Calculated properties

- F⁻-induced Si–H bond scission in the SiGe model cluster Si(GeH3)(SiH3)(OH)–H in water, associative pathway, 3 additional explicit waters, etchant concentration 1 mol/L: LC-ωPBE-D3(BJ)/SMD//B3LYP-D4 (remark: this method missed its lab check) ΔG‡ at 25 °C (maximum rise in G from the reactants or any prior minimum) 95.0 kJ/mol, log10 of the Eyring rate constant per bond (s⁻¹) at 25 °C and 1 M etchant -3.9
- the aqueous cleavage of the Ge-Sn bond of GeH2(OH)-SnH3 (a cluster model of GeSn) by HF, 3 further explicit waters, etchant at 1 mol/L, an alternative to the lowest path found, associative path: PBE0-D3(BJ)/SMD//B3LYP-D4 (remark: this method missed its lab check; rough, as a constrained structure stands in for a saddle) ΔG‡ at 25 °C (maximum rise in G from the reactants or any prior minimum) 118.7 kJ/mol
- aqueous cleavage of the Si-O bond of Si(OSi(OH)3)2(OH)-OSi(OH)3 (a cluster model of SiO2) by acid hydrolysis with H3O⁺, 3 added explicit waters, c(etchant) = 1 mol/L, direct no-adduct path instead of the lowest path located: ωB97M-V/SMD//B3LYP-D4 (remark: this method missed its lab check; probably too high, as the hydronium must stay beside the bond) ΔG‡ at 25 °C (maximum rise in G from the reactants or any prior minimum) 101.6 kJ/mol
- aqueous reaction Si(NHSiH3)2F-NHSiH3 + HF + H3O⁺ (Si–N cleavage, silicon nitride cluster model), extra explicit H2O: 3, etchant: 1 mol/L, preassociated, mechanism: associative: LC-ωPBE-D3(BJ)/SMD//B3LYP-D4 (remark: this method missed its lab check; ωB97M-V's Si-N barriers are far below those from measured etch rates) ΔG‡ at 25 °C (maximum rise in G from the reactants or any prior minimum) 43.8 kJ/mol, per-bond log10 TST rate (rate in s⁻¹) for 1 M preassociated etchant at T = 25 °C 5.1
- aqueous-phase hydrolysis of the Hf-O linkage by H3O⁺ in the Hf(OH)3-OHf(OH)3 cluster representing HfO2, 1 further explicit water, etchant at 1 mol/L, hydrolysis: ωB97M-V/SMD//B3LYP-D4 (remark: this method missed its lab check; the metal has fewer neighbors than in many solids, so may react far more easily than its film; the metal may hold too few waters; with so few waters the separated reactants lie too high, so the etchant seems too reactive; ωB97M-V's barriers on metals are below measured ones; forms with a further bridge, which can be much lower, were left out) ΔG‡ at 25 °C (maximum rise in G from the reactants or any prior minimum) 60.8 kJ/mol, log10 of the Eyring rate constant per bond (s⁻¹) at 25 °C and 1 M etchant 2.1
- aqueous oxidation of the Si-Si bond of Si(SiH3)2(OH)-SiH3 (a cluster model of silicon) by peracetic acid with HF, extra explicit H2O: 3, etchant: 1 M and preassociated, oxidation: multistep: PBE0-D3(BJ)/SMD//B3LYP-D4 (remark: this method missed its lab check) ΔG‡ at 25 °C (maximum rise in G from the reactants or any prior minimum) 84.1 kJ/mol, per-bond log10 TST rate (rate in s⁻¹) for 1 M preassociated etchant at T = 25 °C -1.9
- Ge–Ge bond rupture on OH⁻ attack in aqueous medium (germanium represented by the cluster GeH2(OH)–GeH3), associative pathway, 3 additional explicit waters, etchant concentration 1 mol/L: ωB97M-V/C-PCM//B3LYP-D4 (remark: this method missed its lab check; ωB97M-V's barriers for Ge and SiGe are far above those from measured etch rates) ΔG‡ at 25 °C (maximum rise in G from the reactants or any prior minimum) 63.5 kJ/mol, log10 of the Eyring rate constant per bond (s⁻¹) at 25 °C and 1 M etchant 1.7
- In-As bond breaking by HF2⁻(aq) in InAs modeled as an In(OH)2(H2O)-AsH2 cluster, 3 additional explicit water molecules, 1 M etchant, pathway in which the metal first binds the incoming group: ωB97M-V/C-PCM//B3LYP-D4 (remark: this method missed its lab check; the metal has fewer neighbors than in many solids, so may react far more easily than its film; the metal may hold too few waters; ωB97M-V's barriers on metals are below measured ones) free energy of activation ΔG_act (25 °C, max. rise from reactants or any prior minimum, even off-path) 116.9 kJ/mol, log10 of the Eyring rate constant per bond (s⁻¹) at 25 °C and 1 M etchant -7.7
- aqueous cleavage of the P-O bond of [PH(O)2-OCH2CH3]⁻ by acid hydrolysis with H3O⁺, 3 more waters included explicitly, 1 mol dm⁻³ etchant, proceeds directly with no adduct: LC-ωPBE-D3(BJ)/SMD//B3LYP-D4 (remark: this method missed its lab check) ΔG‡ at 25 °C (maximum rise in G from the reactants or any prior minimum) 113.6 kJ/mol, log10 of the Eyring rate constant per bond (s⁻¹) at 25 °C and 1 M etchant -7.1
- Si-Ge bond breaking by OH⁻(aq) in SiGe modeled as a Si(SiH3)2(OH)-GeH3 cluster, 3 more waters included explicitly, 1 mol dm⁻³ etchant, proceeds directly with no adduct: ωB97M-V/SMD//B3LYP-D4 (remark: this method missed its lab check; ωB97M-V's barriers for Ge and SiGe are far above those from measured etch rates) ΔG‡ at 25 °C (maximum rise in G from the reactants or any prior minimum) 56.5 kJ/mol, log10 of the Eyring rate constant per bond (s⁻¹) at 25 °C and 1 M etchant 2.9, base-10 logarithm of the second-order rate constant per bond in L/(mol·s) from the Eyring equation at 25 °C and infinite dilution 5.9
- In–P oxidation reaction between HO2⁻ and the In(OH)2(H2O)–PH2 molecular cluster model of InP in aqueous solution, microsolvated by 3 additional H2O, c(etchant) = 1 mol/L, oxidation in multiple steps: LC-ωPBE-D3(BJ)/SMD//B3LYP-D4 (remark: this method missed its lab check; B3LYP-D4 and ωB97M-V disagree, so the saddle may be misplaced; the metal has fewer neighbors than in many solids, so may react far more easily than its film; the metal may hold too few waters; ωB97M-V's barriers on metals are below measured ones) ΔG‡ at 25 °C (maximum rise in G from the reactants or any prior minimum) 131.5 kJ/mol, log10 of the Eyring rate constant per bond (s⁻¹) at 25 °C and 1 M etchant -10.2
- the aqueous cleavage of the Si-H bond of SiH2(GeH3)-H (a cluster model of SiGe) by OH⁻, 3 further explicit waters, etchant at 1 mol/L, an alternative to the lowest path found, associative path: ωB97M-V/C-PCM//B3LYP-D4 (remark: this method missed its lab check) ΔG‡ at 25 °C (maximum rise in G from the reactants or any prior minimum) 77.4 kJ/mol